Calculated properties

r2SCAN run on Mg6TiO8 (space group Fm-3m), T = 300 K finished: cubic anharmonicity of the forces at classical thermal amplitudes as a percentage of the harmonic term = 14, 4ph percentage of the scattering rate of heat-carrying modes = 4, wave-like tunneling share of κL in percent = 6